Calculated properties

HSE06 on r²SCAN geometries run on indium gallium oxide (amorphous, 1 In per 2 Ga), O atom (of a hydroxyl; neighbours Ga at 1.94 Å (which has 4 O), Ga at 2.04 Å (6 O), In at 2.46 Å (3 O); H at 0.982 Å; 0.98 Å from the defect) at interstitial H (charge -1; as a hydroxyl; nearest metals Ga at 2.5 Å, Ga at 2.6 Å, In at 2.9 Å, In at 3.1 Å and Ga at 3.3 Å) (remark: such values missed their lab check; a learned potential made the glass; it may ionize in a larger cell; metals trap two of the electrons, and in HSE06 such forms are almost never as stable as charge +1; the sign means little, as η is near 1) finished: oxygen-17 quadrupolar coupling C_Q = -5.27 MHz, ηQ = 0.95
PBEsol on HSE06 geometries run on o-HfO2 in Pca2_1, (La_Hf + La_Hf) complex, charge -1, spin 1/2, about C1 symmetry, nucleus: La with 8 O at 2.21 to 3.02 Å, part of the defect, 4.72 Å from the atom with the most spin (remark: this charge is never the stable one; the defect's images may have set the spin's place; the electron may be partly the host's own; the isotropic part lacks core polarization) finished: ¹³⁹La isotropic hyperfine coupling constant = 20.9 MHz, ¹³⁹La dipolar hyperfine term A_dip (A∥ = A_iso + 2A_dip) = 19.8 MHz
LAK on r²SCAN geometries run on amorphous multicomponent oxide with In, Ga and Zn cations in a mole ratio of 1:1:2, In atom (neighbours O at 2.02, 2.03, 2.09 and 2.13 Å; nearest metal Zn at 3.19 Å; 5.48 Å from the defect) at an O vacancy with one H 3.4 Å away (charge 0; as H on metal; the missing O was bonded to 1 Ga and 3 Zn; the metals nearest to the vacant site are Zn at 1.8 Å, Ga at 1.8 Å, Zn at 2.9 Å, Zn at 3.4 Å and Zn at 3.4 Å) (remark: not checked against measurements; a learned potential made the glass; the isotropic part lacks core polarization; this form is never the stable one in HSE06) finished: isotropic hyperfine constant A_iso of ¹¹⁵In = 38.4 MHz, principal ¹¹⁵In hyperfine coupling constant of least magnitude = 36.4 MHz, principal hyperfine parameter Aii of ¹¹⁵In (second largest in magnitude) = 36.7 MHz, largest-magnitude eigenvalue of the In-115 hyperfine matrix = 42.1 MHz
hybrid DFT (HSE06) run on 4H-CSi in P6_3mc, (F_C + Al_Si) complex, 4H polytype, charge +1, spin 1/2, on the hexagonal site of Si and the quasi-cubic site of C, about Cs symmetry, nucleus: Si with 4 C at 1.87 to 1.91 Å, 2.89 Å from the atom with the most spin, mean of 2 alike (remark: this charge is never the stable one; the isotropic part lacks core polarization) finished: smallest-magnitude principal value of the ²⁹Si hyperfine tensor = -24.7 MHz, ²⁹Si A-tensor principal component of second-largest magnitude = -25.6 MHz, largest-magnitude principal component of A(²⁹Si) = -28.8 MHz